Computed values

We ran DFT (r2SCAN) on a trigonal AlAs₃GaIn(11-20) slab (P3m1, no. 156) (6.2 Å film) and found that its E_vac − E_VBM is 5.36 eV. When monoclinic Ga₃Ti₅ (C2/c, no. 15) is calculated with DFT (r2SCAN), the lattice parameter a is 11.36 angstrom, the lattice constant b is 10.23 angstrom and the unit-cell parameter c is 4.955 angstrom. We ran vdW-DF-C09 on the neutral point defect V_As (8-fold site) in orthorhombic As₂BaSrZn (Cmc2₁, no. 36) (30-atom cell) (remark: doubtful: a missing or small moment may come from starting with too little spin, or none) and found that its net spin magnetisation per cell is 0.000 μB and its maximum site-projected spin moment is 0.000 μB. When tetragonal Ir₆RhV (P4/mmm, no. 123) is calculated with r2SCAN+SOC, the density of electronic states g(E) within roughly 0.4 eV on either side of the Fermi level is 0.880 states/eV per atom.